Computed values

Crystal; Space group; System; Theory; Calculated energy gap [eV]
Cu7Ag2; P-31m; +3% shear strain between [0001] and [1-100]; HSE06 hybrid DFT; 0.00